Calculated properties

crystal & symmetry & system & method & result \\
\hline
O7 S1 Ti2 & Ibam & - & r²SCAN+rVV10 & formation enthalpy -2.51 eV per atom \\
Al2 Co3 Zn1 & P4/mmm & - & PBEsol & shear elastic modulus 117 GPa; E 293 GPa \\
Nb8Tc2O25 & I-4 & - & r2SCAN & formation enthalpy -2.61 eV per atom \\
Mn5Ge & Cmmm & - & r2SCAN & formation enthalpy -0.09 eV per atom \\
Al2 Mg1 Se4 & Pm & - & HSE06 & computed E$_g$ (direct) 2.13 eV \\
LiBa3Sc2InSb2O5 & I-4m2 & - & r²SCANh & net spin moment 0.00 μB/atom \\
Cu1 Pd3 V4 & C222 & - & r2SCAN & incompressibility 181 GPa \\
Ca1 Nb1 O3 & Pnma & (112) facet & PBEsol & vacuum work function 2.91 eV \\
Nb2MoTe4 & P-3 & - & r²SCAN+rVV10 & net spin moment 0.00 μB/atom \\
Cr2 Pd1 Se4 & P$\bar{1}$ & - & r²SCAN+rVV10 & net spin moment 0.00 μB/atom \\
Mn3 Th2 V1 & P6$_3$/mmc & - & r²SCAN+rVV10 & largest local moment 3.60 μB; volume magnetization μ$_{0M}$ 0.00 T; absolute value of the spin polarization at E$_F$ 0.00 % \\
Mg2 Se5 Ti2 & P1 & - & r²SCAN+rVV10 & volume 20.6 Å^3/atom \\